DFT results

compound & system & theory & remark & result \\
\hline
Ia-3 In2O3 with 4.8×10²⁰ Hf atoms/cm³ occupying 1.56% of the In positions & periodic array of neutral dopants, site beside 6 O, at the undoped r2SCAN lattice, site symmetry 2, no spin-orbit coupling & r²SCAN & not checked against measurements; another form is close in energy, and other methods may prefer it & valence band edge shift due to doping (lowest split component) -0.153 eV; Bloch spectral weight of the lowest level of the split VBM 10 %; valence band edge shift due to doping (second split component from the bottom) -0.011 eV; spectral weight carried by the second-lowest component of the split valence band maximum 87 % \\
bulk AlP (F-43m) in which 3.12% of the aluminum sites are occupied by zinc (impurity density 7.6×10²⁰ cm⁻³) & periodic array of neutral dopants, at the undoped r2SCAN lattice, no spin-orbit coupling & HSE06 on r2SCAN geometries & not checked against measurements & valence band edge shift due to doping (lowest split component) -0.485 eV; Bloch spectral weight of the lowest level of the split VBM 8 %; valence band edge shift due to doping (second split component from the bottom) 0.142 eV; spectral weight carried by the second-lowest component of the split valence band maximum 91 % \\
ZnO in the P63mc structure containing 5.9×10²⁰ bromine impurities per cubic centimeter on 1.39% of the oxygen lattice positions & periodic array of neutral dopants, at the undoped r2SCAN lattice, no spin-orbit coupling & r²SCAN & not checked against measurements & valence band edge shift due to doping (lowest split component) -0.238 eV; Bloch spectral weight of the lowest level of the split VBM 8 %; valence band edge shift due to doping (second split component from the bottom) 0.020 eV; spectral weight carried by the second-lowest component of the split valence band maximum 87 % \\
In2O3:Se (Ia-3, 6.25% of In sites, [Se] = 1.9×10²¹ cm⁻³) & periodic array of neutral dopants, site beside 6 O, at the undoped r2SCAN lattice, site symmetry 1, no spin-orbit coupling & r²SCAN & not checked against measurements; another form is close in energy, and other methods may prefer it & valence band edge shift due to doping (lowest split component) -0.233 eV; Bloch spectral weight of the lowest level of the split VBM 11 %; valence band edge shift due to doping (second split component from the bottom) 0.002 eV; spectral weight carried by the second-lowest component of the split valence band maximum 46 % \\
magnesium-doped Si3Ge (P-4m2) containing 7.5×10²⁰ cm⁻³ of substitutional Mg_Si (2.08% of that sublattice) & ordered alloy, periodic array of neutral dopants, site beside 2 Si and 2 Ge, at the undoped r2SCAN lattice, site symmetry mm2, no spin-orbit coupling & HSE06 on r2SCAN geometries & not checked against measurements; its carriers are neither clearly free nor bound; the valence band edge is ill-defined & dopant-induced shift ΔE of the lowest-lying sublevel of the minority-spin valence-band edge -0.565 eV; spectral weight of the lowest sublevel of the split VB edge for minority spin 15 %; dopant-induced shift ΔE of the second-lowest sublevel of the minority-spin valence-band edge -0.484 eV; minority-spin spectral weight carried by the second-lowest level arising from the splitting of the valence band maximum (VBM) 17 %; doping-induced shift of the third-lowest level in the VB-edge splitting, minority-spin channel 0.401 eV; spectral weight of the 3rd-lowest sublevel of the split valence band maximum, minority-spin channel 34 % \\